DFT results

Si(111) with one H on each top Si atom, etch step (*Si)SiF3 → *SiF + SiF2(g) (SiF2 leaving; once the site has reacted with 2 HF), A = 1.15 nm² per surface cell / HSE06-D3(BJ)//r²SCAN+rVV10 with a CCSD(T) cluster correction (remark: not checked against measurements) / surface reaction energy before product desorption 1.62 eV
model SiOCH: methylated a-SiO2, 2.8 Si-CH3 nm⁻², 1.4 OH nm⁻², reaction benzotriazole → C6H4N3* + H* (by N-H scission, opening one of the surface's Si-O bonds), slab cell with a surface area of 1.45 nm² / rev-vdW-DF2//r²SCAN+rVV10 (remark: not checked against measurements; one patch of a glass that a learned potential made; the slab may have a lower form) / adsorbed-product state energy with respect to the isolated reactants 0.90 eV
hydroxylated monoclinic ZrO2(-111), with 4.5 bridging OH per nm², reaction O-H* + WF6 → O-WF5* + HF (first ligand exchange), lateral cell size 1.33 nm² / rev-vdW-DF2//r²SCAN+rVV10 (remark: not checked against measurements; other bonds change too) / energy of the separated products relative to the separated reactants -2.05 eV / energy of the adsorbed products relative to the separated reactants, prior to desorption -2.60 eV / energy required to desorb the gaseous product 0.55 eV
GaAs (110) surface, otherwise clean, reaction PH2* → PH* + H* (decomposition of an adsorbed fragment; the group's H moves to a surface As atom that is three or more bonds from its site, and its P atom bonds to a surface Ga atom that is two bonds from its site) at two bonded surface atoms (Ga-PH2 and As-H), lateral cell area of 1.35 nm² / r²SCAN+rVV10 (remark: not checked against measurements) / energy of the products relative to the reactants 1.38 eV / best-site reaction energy to the product, among the sites sampled 0.54 eV
amorphous WO3 with an OH density of 4.1 nm⁻², as a model of native W oxide, reaction O-H* + Hf(NMe2)4 → O-Hf(NMe2)3* + HNMe2 (Hf(NMe2)4 = tetrakis(dimethylamido)hafnium) at a full inhibitor layer of acetic acid (bound by AcOH + OH* → C2H3O2* + H2O; 3.4 per nm²), less one molecule per cell,, slab cell with a surface area of 1.46 nm² / optB88-vdW//r²SCAN+rVV10 (remark: not checked against measurements; its electronic state is in doubt; may be too low, as electrons probably enter the slab's coarsely sampled conduction band; one patch of a glass that a learned potential made) / energy of the separated products relative to the separated reactants -1.54 eV
*CH2CH → *C2H2 + *H on NiSi2(111) (Si-terminated) / RPBE//rev-vdW-DF2 (remark: not checked against measurements) / reaction energy at infinite separation of the adsorbed species 0.61 eV
*C2H5 → *CH3CH + *H on Al3Ti(110) (Al-terminated) / optB88-vdW//rev-vdW-DF2 (remark: not checked against measurements) / reaction energy at infinite separation of the adsorbed species 0.26 eV
the reaction SiI3N(CH3)2* → N(CH3)2* + SiI3* on Si-terminated tetragonal MoSi2(112) / optB88-vdW//rev-vdW-DF2 (remark: not checked against measurements) / reaction energy at infinite separation of the adsorbed species -1.15 eV
the reaction Ti(CH3CH(CH3)O)2* → Ti(CH3CH(CH3)O)(CH3C(CH3)O)* + H* on N/Ti-terminated TiN(100) / r²SCAN+rVV10//rev-vdW-DF2 (remark: this method puts whole depositions too far uphill) / reaction energy at infinite separation of the adsorbed species 0.94 eV
elementary step TiI* → Ti* + I* on the Al-terminated (110) surface of γ-phase TiAl / rev-vdW-DF2 (remark: this method puts whole depositions too far uphill) / reaction energy at infinite separation of the adsorbed species 0.83 eV
amorphous hydrogenated silicon carbonitride (a-SiCN:H) containing 39 at.% hydrogen (Si36N22C28H54 model), reaction Si-N + NH3 → Si-NH2 + H-N of one molecule with one Si-N bond, cleavage of one typical 1.77 Å bond between the attacked Si (bonded to 1 N, 3 C) and N (bonded to 3 Si, at 113° and 119° to the cleaved bond) / r²SCAN on r²SCAN+rVV10 geometries (remark: the same calculation in r2SCAN+rVV10 missed its lab check on reaction energies; the glass is a bond-switching model) / net reaction energy E_rxn (reference: molecule in vacuum and empty glass matrix, negative values favorable) 1.38 eV
otherwise H-passivated 4H-SiC(0001), reaction PH2* → PH* + H* (decomposition of an adsorbed fragment; the group's H moves to a surface Si atom that is two bonds from its site) at two neighbouring top atoms (Si-PH2 and bare Si), lateral cell area of 0.98 nm² / RPBE//r²SCAN+rVV10 (remark: not checked against measurements) / energy of the products relative to the reactants -0.25 eV
the reaction SiH2Br2* → SiHBr2* + H* on Mo(110) / rev-vdW-DF2 (remark: not checked against measurements) / reaction energy at infinite separation of the adsorbed species -0.03 eV
a-InGaZnO4 with an OH site density of 6.9 sites/nm², reaction HfCl4 → HfCl3* + Cl* at a full inhibitor layer of (dimethylamino)trimethylsilane (bound by SiMe3(NMe2) + H* → SiC3H9* + C2H7N; 3.4 per nm²), less one molecule per cell,, slab cell with a surface area of 1.16 nm² / rev-vdW-DF2//r²SCAN+rVV10 (remark: not checked against measurements; one patch of a glass that a learned potential made; the slab has a lower form) / adsorbed-product state energy with respect to the isolated reactants -1.53 eV
otherwise hydrogen-covered germanium (110) surface, reaction SiCl2(g) → SiCl2* (addition to dangling bonds; the Si atom bridges the two sites) at two bonded surface atoms (bare Ge and bare Ge), lateral cell area of 1.36 nm² / HSE06-D3(BJ)//r²SCAN+rVV10 (remark: not checked against measurements) / E_rxn (product vs. separated reactants) -1.89 eV
CCN* → C2* + N* on Ru(0001) / optB88-vdW//rev-vdW-DF2 (remark: not checked against measurements) / reaction energy at infinite separation of the adsorbed species -0.75 eV
conversion of adsorbed Al(C2H5)3Cl and adsorbed NiCl into adsorbed Al(C2H5)2Cl and adsorbed Ni(C2H5)Cl on Al/Ni-terminated NiAl(110) / r²SCAN+rVV10//rev-vdW-DF2 (remark: this method puts whole depositions too far uphill) / reaction energy at infinite separation of the adsorbed species -1.09 eV
the reaction ScCl2* → ScCl* + Cl* on Sc/Si-terminated ScSi(010) (axes c < a < b) / rev-vdW-DF2 (remark: this method puts whole depositions too far uphill; the program warned about an electronic state) / reaction energy at infinite separation of the adsorbed species 0.80 eV
SiHCl3* → SiCl3* + H* on Rh(111) / rev-vdW-DF2 (remark: not checked against measurements) / reaction energy at infinite separation of the adsorbed species -1.79 eV
amorphous TiO2 with 4.1 OH per nm², reaction O-H* + MoCl5 → O-MoCl4* + HCl at a full inhibitor layer of 3-hexyne (bound by hexyne + H* → C6H11*; 2.7 per nm²), less one molecule per cell,, 1.46 nm² cell / HSE06-D3(BJ)//r²SCAN+rVV10 (remark: not checked against measurements; one patch of a glass that a learned potential made; the separated products may be too high) / energy of the separated products relative to the separated reactants -0.78 eV
elementary step WO2Cl2(ads) + H(ads) → WO2Cl(ads) + HCl(ads) on tetragonal WSi2(112) with Si termination / optB88-vdW//rev-vdW-DF2 (remark: this method puts whole depositions too far uphill) / reaction energy at infinite separation of the adsorbed species 1.11 eV
AlH3* → AlH2* + H* on Cu(111) / optB88-vdW//rev-vdW-DF2 (remark: this method puts whole depositions too far uphill) / reaction energy at infinite separation of the adsorbed species -0.02 eV
surface reaction CH3C(ads) + O(ads) → CH2C(ads) + OH(ads) on W(110) / r²SCAN+rVV10//rev-vdW-DF2 (remark: not checked against measurements) / reaction energy at infinite separation of the adsorbed species 1.21 eV
a-HfO2 with an OH site density of 6.7 sites/nm², reaction TiCl4 → TiCl3* + Cl*, slab cell with a surface area of 1.19 nm² / HSE06-D3(BJ)//r²SCAN+rVV10 (remark: not checked against measurements; one patch of a glass that a learned potential made; other bonds change too) / adsorbed-product state energy with respect to the isolated reactants -2.06 eV